DFT results

| crystal | case | functional | remark | result |
|---|---|---|---|---|
| tetragonal (P42/nmc) HfO2 with Si on 6.25% of the cation sites | clamped to the polar phase's (001) plane at +3% biaxial strain, in its own lowest orientation, one quasi-random Hf30Si2O64 cell | LDA | the same calculation in r2SCAN+rVV10 missed its lab check; the tetragonal cell is distorted, and is tetragonal only on average | mean static permittivity (at fixed strain) 19.6; static permittivity normal to the film (at fixed strain, with its fourfold axis in the film's plane) 21.1; lowest principal static permittivity (at fixed strain) 17.3; middle principal static permittivity (at fixed strain) 20.3; highest principal static permittivity (at fixed strain) 21.2 |
| polar orthorhombic (Pca21) ZrO2 with Sc on 3.12% of the cation sites and F on 1.56% of the anion sites | stress-free, one quasi-random Zr31ScO63F cell | PBEsol | - | mean static permittivity (at fixed strain) 25.9; static permittivity along the long axis a (at fixed strain) 22.4; static permittivity along b (at fixed strain) 28.2; static permittivity along the polar axis c (at fixed strain) 27.2 |
| Ba-substituted m-phase Hf0.5Zr0.5O2 (P21/c) with a Ba cation fraction of 3.12% and a compensating O-vacancy fraction of 1.56% | zero pressure, one Zr16Hf15BaO63 SQS | HSE06 | - | mean static permittivity (at fixed strain) 18.6; lowest principal static permittivity (at fixed strain) 15.8; middle principal static permittivity (at fixed strain) 19.6; highest principal static permittivity (at fixed strain) 20.4 |
| rock-salt-structured MgO with Mg-site Be substitution (4 in 16 f.u.) | one quasi-random cell, (111) film at 0% biaxial strain, space group P1, pseudocubic axes a ≤ b ≤ c, single domain at 0 K and fixed strain | r2SCAN+rVV10 with PBEsol's Born charges and ε∞ | this method missed its lab check; for one orientation of the dopants; r2SCAN+rVV10 misses the rise in permittivity seen in real (Be,Mg)O films | mean static permittivity 9.60; static permittivity normal to the film 9.06; static permittivity along a 9.22; static permittivity along b 9.63; static permittivity along c 9.95 |
| Ta-doped monoclinic ZrO2 (P21/c) with 12.5% of cation sites doped and charge-compensating cation vacancies on 3.12% of cation sites | zero pressure, one Zr27Ta4O64 SQS | r²SCAN | - | mean static permittivity (at fixed strain) 20.9; lowest principal static permittivity (at fixed strain) 17.1; middle principal static permittivity (at fixed strain) 21.8; highest principal static permittivity (at fixed strain) 23.8 |
| polar Pca2₁ phase of HfO2 with 6.25 cat.% Ti | (111) film, 0% epitaxial strain, one Hf30Ti2O64 SQS supercell | r2SCAN+rVV10 | not checked against measurements | mean static permittivity (at fixed strain) 23.0; static permittivity normal to the film (at fixed strain) 22.8; mean optical permittivity 4.87; static permittivity along the long axis a (at fixed strain) 20.3; static permittivity along b (at fixed strain) 25.1; static permittivity along the polar axis c (at fixed strain) 23.5 |
| perovskite SrTiO3 | (110) film clamped to the lattice of SrNbO3, space group Cc, pseudocubic axes a ≤ b, single domain at 0 K and fixed strain | r2SCAN+rVV10 with PBEsol's Born charges and ε∞ | this method missed its lab check; the cell is polar, so this may be a frozen ferroelectric's response; omits the quantum motion that keeps real SrTiO3 non-polar | mean static permittivity 79.1; static permittivity normal to the film 75.6; static permittivity along a 89.8; static permittivity along b 89.8; static permittivity along c 57.6 |
| P42/nmc tetragonal Hf0.5Zr0.5O2, Y on 12.5% of cation sites, compensating O vacancies on 3.12% of O sites | in-plane cell vectors of the polar phase's (111) plane scaled by +2% biaxial strain, own orientation of lowest energy, one special quasi-random Hf14Zr14Y4O62 cell | r²SCAN | the same calculation in r2SCAN+rVV10 missed its lab check; the tetragonal cell is distorted, and is tetragonal only on average | mean static permittivity (at fixed strain) 29.8; static permittivity normal to the film (at fixed strain, with its fourfold axis at about 55° to the film's normal) 24.2; lowest principal static permittivity (at fixed strain) 22.3; middle principal static permittivity (at fixed strain) 28.5; highest principal static permittivity (at fixed strain) 38.8 |